formula; system; functional; remark; saddle-point energy with respect to the gaseous reactant [eV]
CH3OH* → CH2OH* + H* on Ru(0001) with 1.3 hfac ligands per nm² preadsorbed; 1.59 nm² cell, hfac: hexafluoroacetylacetonate; RPBE//rev-vdW-DF2; any barrier to entering the layer is left out; 0.66